Simulation summary

Q: What does DFT (PBEsol) give for pyrochlore cadmium pyroantimonate?
A: The length of lattice vector a is 10.33 Å.
Experiment gives it a = 10.18 Å (cubic, romeite type).